Simulation summary

compound	symmetry	theory	mean atomic volume [Å³ per atom]
intermetallic Ni3In2Bi5	P-3m1	r2SCAN+rVV10	28